DFT results

Compound; Symmetry; Case; Functional; Average volume per atom [A^3/atom]
CdI2-type HfS2; -; -; LDA; 20.7
FeSi-type RuSi; P213; at 3 GPa; PBE; 13.1